Calculated properties

Within transition-state theory on r2SCAN+rVV10, the reaction O-H* + RuCp2 → O-Ru(C5H5)* + CpH (RuCp2 = bis(cyclopentadienyl)ruthenium) at a full inhibitor layer of acetic acid (bound by AcOH + OH* → C2H3O2* + H2O; 3.4 per nm²) on amorphous SiO$_{2}$ surface bearing 4.1 OH groups per nm² (1.45 nm² periodic slab, gas held at 10 Pa) (remark: not checked against measurements; an unconfirmed saddle; one patch of a glass that a learned potential made; the slab has a lower form; with estimated vibrations) is found to have a Arrhenius activation energy of the reaction from the adsorbed state (250 °C) of 3.17 eV, a log10 of the prefactor of the reaction from the adsorbed state in s⁻¹ (250 °C) of 11.6, a log10 of the rate constant of the reaction from the adsorbed state in s⁻¹ (250 °C) of -18.9, a log10 of the reverse rate constant in s⁻¹ (250 °C) of 5.6 and a log10 of the reaction probability per collision (250 °C) of -29.8.
Within transition-state theory on ωB97M-V//r2SCAN+rVV10, the reaction toluidine → C7H8N* + H* (by N-H scission, opening one of the surface's Si-N bonds; toluidine = p-toluidine) on amorphous Si$_{3}$N$_{4}$ with surface densities of 4.3 NH$_{2}$ and 4.3 NH per nm² (1.16 nm² periodic slab, gas held at 10 Pa) (remark: r2SCAN+rVV10 missed its lab check on sticking probabilities; its edge-sharing tetrahedra may be unusually reactive; one patch of a glass that a learned potential made; the slab has a lower form) is found to have a Arrhenius activation energy of the reaction from the adsorbed state (250 °C) of 1.59 eV, a log10 of the rate constant of the reaction from the adsorbed state in s⁻¹ (250 °C) of -3.3, a log10 of the reverse rate constant in s⁻¹ (250 °C) of -6.4 and a log10 of the reaction probability per collision (250 °C) of -13.3.